Computed values

PBE0-D3(BJ)//ωB97X-D3(BJ) predicts that gaseous Mo(NtBu) (name: (tert-butylimido)molybdenum) (remark: not checked against measurements; a ground state's spin is unsure; this method's vertical and adiabatic electronic energies are in an impossible order, so at least one is poor) has an adiabatic electron affinity of 0.86 eV.

ωB97M-V//ωB97X-D3(BJ) gives gaseous MnH2 (name: manganese dihydride) an adiabatic electron affinity of 0.54 eV.

ωB97M-V//ωB97X-D3(BJ) gives gaseous WEt4 (name: tetraethyltungsten) (remark: not checked against measurements) an adiabatic electron affinity (the anion is rearranged) of 0.12 eV.

CCSD(T)//ωB97X-D3(BJ) predicts that gaseous TiO (name: titanium monoxide) has an adiabatic electron affinity of 1.32 eV.

CCSD(T)//ωB97X-D3(BJ) gives gaseous Mg(EtCp)(NH2) (name: amido(ethylcyclopentadienyl)magnesium) (remark: not checked against measurements; the ion is at best metastable) an adiabatic electron affinity of 0.00 eV and an anion vertical detachment energy of 0.58 eV.

ωB97M-V//ωB97X-D3(BJ) predicts that gaseous Zr(tBu)(OMe)3 (name: (tert-butyl)trimethoxozirconium) (remark: not checked against measurements; the ion is at best metastable) has an adiabatic electron affinity of -0.38 eV and an anion vertical detachment energy of 0.62 eV.

ωB97M-V//ωB97X-D3(BJ) gives gaseous FeEt(CO)2 (name: dicarbonyl(ethyl)iron) (remark: not checked against measurements; spin-contaminated) an adiabatic electron affinity (the anion is rearranged) of 1.11 eV.

PBE0-D3(BJ)//ωB97X-D3(BJ) gives gaseous Hf(NHtBu)(OMe)3 (name: (tert-butylamido)trimethoxohafnium) (remark: not checked against measurements; the ion is at best metastable) an adiabatic electron affinity of -0.53 eV and an anion vertical detachment energy of 0.41 eV.

CCSD(T)//ωB97X-D3(BJ) predicts that gaseous ZrF4(NCMe) (name: (acetonitrile)tetrafluorozirconium) (remark: not checked against measurements; the ion may have a lower form) has an adiabatic electron affinity (the anion is rearranged) of 0.64 eV.

PBE0-D3(BJ)//ωB97X-D3(BJ) gives gaseous WCp(CO)2 (name: dicarbonyl(cyclopentadienyl)tungsten) (remark: a ground state's spin is unsure) an adiabatic electron affinity of 1.65 eV.

ωB97M-V//ωB97X-D3(BJ) predicts that gaseous InMe2(iPr-amd) (name: (N,N'-diisopropylacetamidinato)dimethylindium) (remark: not checked against measurements; the ion is at best metastable) has an adiabatic electron affinity (the anion is rearranged) of -0.16 eV and an anion vertical detachment energy (the anion is rearranged) of 1.75 eV.

r2SCAN-D4//ωB97X-D3(BJ) predicts that gaseous Cu(nacnac)(CNMe) (name: (N,N'-dimethyl-2,4-pentanediiminato)(methyl isocyanide)copper) (remark: not checked against measurements; the ion is at best metastable; a dipole-bound anion wouldn't show in this basis) has an adiabatic electron affinity of -0.01 eV.

ωB97M-V//ωB97X-D3(BJ) gives gaseous Mn(CO)2(NH3) (name: amminedicarbonylmanganese) (remark: not checked against measurements; spin-contaminated; a ground state's spin is unsure) an adiabatic electron affinity of 0.27 eV.

B2GP-PLYP-D3(BJ)//ωB97X-D3(BJ) predicts that gaseous BMe2(AsH3) (name: (arsine)dimethylboron) (remark: not checked against measurements; the neutral has a lower form; this method's vertical and adiabatic electronic energies are in an impossible order, so at least one is poor) has an adiabatic electron affinity (the anion is rearranged) of 3.40 eV.

r2SCAN-D4//ωB97X-D3(BJ) predicts that gaseous SnCl4(PH3) (name: tetrachloro(phosphine)tin) (remark: not checked against measurements) has an adiabatic electron affinity (the anion is in loosely held pieces) of 2.59 eV and an anion vertical detachment energy (the anion is in loosely held pieces) of 3.65 eV.

ωB97M-V//ωB97X-D3(BJ) gives gaseous AuCl (name: gold monochloride) an adiabatic electron affinity of 2.02 eV.

r2SCAN-D4//ωB97X-D3(BJ) predicts that gaseous NbO (name: niobium monoxide) has an adiabatic electron affinity of 0.87 eV.

PBE0-D3(BJ)//ωB97X-D3(BJ) predicts that gaseous Ta(O)Me (name: methyloxotantalum) (remark: not checked against measurements; lacks much of the ion's spin-orbit lowering) has an adiabatic electron affinity of 1.17 eV.

ωB97M-V//ωB97X-D3(BJ) predicts that gaseous AuCl3 (name: gold trichloride) has an adiabatic electron affinity of 4.61 eV.

ωB97M-V//ωB97X-D3(BJ) predicts that gaseous Sc(NMe2)2 (name: bis(dimethylamido)scandium) (remark: not checked against measurements) has an adiabatic electron affinity of 0.62 eV.

PBE0-D3(BJ)//ωB97X-D3(BJ) predicts that gaseous As(NEtMe)2(OH) (name: bis(ethylmethylamino)(hydroxy)arsine) (remark: not checked against measurements; the ion is at best metastable) has an adiabatic electron affinity of -0.59 eV and an anion vertical detachment energy of 1.15 eV.

ωB97M-V//ωB97X-D3(BJ) gives gaseous Sc(NHMe)3 (name: tris(methylamido)scandium) (remark: not checked against measurements; the ion is at best metastable) an adiabatic electron affinity of -0.01 eV and an anion vertical detachment energy of 0.33 eV.

ωB97M-V//ωB97X-D3(BJ) gives gaseous Ti(CH2Ph)Cl2 (name: (benzyl)dichlorotitanium) (remark: not checked against measurements) an adiabatic electron affinity of 1.52 eV.

ωB97M-V//ωB97X-D3(BJ) gives gaseous AsMe(tBu) (name: (tert-butyl)(methyl)arsenic) (remark: not checked against measurements) an adiabatic electron affinity of 0.84 eV.